bare non-crystalline InGaZnO₄, surface Ga atom (bonded to 4 O, and to N of the adsorbate; 2.0 Å below the adsorbate-free surface's top heavy atom) beside intact adsorbed Hf(NMe2)4, coverage 0.86 × 10¹⁴ cm⁻² by HSE06 ΔSCF on r2SCAN+rVV10 geometries (remark: its lab check passed, but had no case like this; one small patch, and a learned potential made the glass; partly dissociated, with a bond stretched by over 18%) => Ga 2p3/2 core-level shift with respect to the substrate line 0.07 eV